- (110) orthorhombic Sr6Pt(CN2)2N3 surface (#18), top layer 2 Sr, then N, C, Sr, N, 2 N, N, Sr, C, N, 2 Sr, Sr, N, Sr, N and N, from the bulk band edges: r2SCAN E_vac − E_CBM 2.34 eV